Task: estimate the DFT (PBEsol) result for the (100) surface of NiRh in I4₁/amd (5.4 Å thick film).
Answer: mean nearest-neighbour (NN) spacing 2.503 Å, film thickness measured between the outermost atomic centers 3.525 Å and shortest interatomic distance 2.487 Å

Q: What does SevenNet-0+D3(BJ) (machine-learned potential) give for Y2Si2O7 in P43212?
A: The ΔEf is -3.33 eV per atom.